We ran DFT (PBEsol) on the FeCo<sub>5</sub>Ga<sub>4</sub>(110) surface in P4/mmm (slab thickness = 8.0 Å) and found that its mean distance to the nearest neighbour is 2.403 Å, its distance between the film's outermost nuclei is 6.443 Å and its shortest distance between two atoms is 2.336 Å.
We ran r2SCAN meta-GGA on the Ag<sub>4</sub>ZnIn<sub>2</sub>(100) surface in C2/m (slab thickness = 5.8 Å) and found that its mean distance to the nearest neighbour is 2.738 Å, its distance between the film's outermost nuclei is 4.243 Å and its shortest distance between two atoms is 2.624 Å.
When the CaAgF<sub>3</sub>(11-20) surface in R3c (slab thickness = 11.9 Å) is calculated with HSE06 hybrid DFT, the mean distance to the nearest neighbour is 2.242 Å, the distance between the film's outermost nuclei is 10.61 Å and the shortest distance between two atoms is 2.179 Å.
When the (100) surface of Au4Ag5In in C2/m (21.7 Å film) is calculated with r2SCAN meta-GGA, the mean distance to the nearest neighbour is 2.857 Å, the distance between the film's outermost nuclei is 20.33 Å and the shortest distance between two atoms is 2.791 Å.
When the SrGa<sub>5</sub>(11-20) surface in P6/mmm (slab thickness = 6.8 Å) is calculated with r2SCAN meta-GGA, the mean distance to the nearest neighbour is 2.761 Å, the distance between the film's outermost nuclei is 4.509 Å and the shortest distance between two atoms is 2.563 Å.
When a (11-20) film of LaScNi2Si2 (about 8 Å thick (on the ordered crystal's own axes), with Lu for the outermost La) is calculated with DFT (PBEsol), the mean distance to the nearest neighbour is 2.477 Å, the height between the outermost atoms is 6.329 Å and the distance from a replaced site to the nearest atom of the rest of the film is 2.832 Å.
When the WRu<sub>6</sub>Al<sub>5</sub>(010) surface in Cmmm (slab thickness = 19.0 Å) is calculated with r2SCAN meta-GGA, the mean distance to the nearest neighbour is 2.576 Å, the distance between the film's outermost nuclei is 16.97 Å and the shortest distance between two atoms is 2.539 Å.
When the (110) surface of MoPt2Ag in P4/mmm (3.9 Å film) is calculated with r2SCAN meta-GGA, the mean distance to the nearest neighbour is 2.642 Å, the distance between the film's outermost nuclei is 2.013 Å and the shortest distance between two atoms is 2.578 Å.